HgGa₂Si₆Se₂ [P3̄m1] / TASK / computed excess of the least direct gap over the band gap in TASK: 0.53 eV
Si₇P₉H₃ [P3] / TASK / computed excess of the least direct gap over the band gap in TASK: 0.07 eV
ZnO2 [Pa-3] / TASK / computed excess of the least direct gap over the band gap in TASK: 0.16 eV
ordered In₀.₅Al₀.₅S [I4/mcm] / TASK / computed excess of the least direct gap over the band gap in TASK: 0.29 eV
ZnSnF₄ [Pnna] / TASK / computed excess of the least direct gap over the band gap in TASK: 0.00 eV
GaGeAs₂ [P3̄m1] / TASK / computed excess of the least direct gap over the band gap in TASK: 0.03 eV
LiZnAlS₃ [Cc] / TASK / computed excess of the least direct gap over the band gap in TASK: 0.13 eV
NaLi2Ca3Mg3SbAs2Te3 [P4/nmm] / TASK / computed excess of the least direct gap over the band gap in TASK: 0.06 eV
MgSe [P6₃/mmc] / TASK / computed excess of the least direct gap over the band gap in TASK: 0.67 eV
GeSe [P63mc] / TASK / computed excess of the least direct gap over the band gap in TASK: 0.93 eV
GeSi₂As₃ [Cmc2₁] / TASK / computed excess of the least direct gap over the band gap in TASK: 0.62 eV
AgHgZnInS4 [I-4] / TASK / computed excess of the least direct gap over the band gap in TASK: 0.00 eV
MoS₃ [Ama2] / TASK / computed excess of the least direct gap over the band gap in TASK: 0.01 eV
BeSiN₂ [P4̄2c] / TASK / computed excess of the least direct gap over the band gap in TASK: 0.00 eV
BeIn₆As₄Se₄ [P4̄2m] / TASK / computed excess of the least direct gap over the band gap in TASK: 0.00 eV
AgCdGaSiP2S2 [P-421m] / TASK / computed excess of the least direct gap over the band gap in TASK: 0.00 eV
Li₂TiO₂ [P6₃/mmc] / TASK / computed excess of the least direct gap over the band gap in TASK: 0.10 eV
ScBr₂Cl [Immm] / TASK / computed excess of the least direct gap over the band gap in TASK: 0.10 eV
Ag₂Cd₂GaAsSe₆ [Cm] / TASK / computed excess of the least direct gap over the band gap in TASK: 0.01 eV
RbBaTiTaO6 [R3m] / TASK / computed excess of the least direct gap over the band gap in TASK: 0.00 eV
Al2SnO5 [Cmcm] / TASK / computed excess of the least direct gap over the band gap in TASK: 0.07 eV
BeGeN₂ [P4̄m2] / TASK / computed excess of the least direct gap over the band gap in TASK: 0.00 eV
Ti₆Sn₇O₂₆ [C2/c] / TASK / computed excess of the least direct gap over the band gap in TASK: 0.00 eV
Be₅GeAs₂Se₄ [P4̄m2] / TASK / computed excess of the least direct gap over the band gap in TASK: 0.08 eV